DFT results

formula	symmetry	theory	result	lab value
spinel V2MnO4	-	SCAN	theoretical density 4.84 g/cm^3	density 4.76 g/cm³ (cubic spinel, pycnometry)
tetragonal HfIn2HgS6	I4_1/amd, no. 141	r2SCAN+rVV10	theoretical density 5.65 g/cm^3; cohesive energy per atom 4.06 eV/atom	-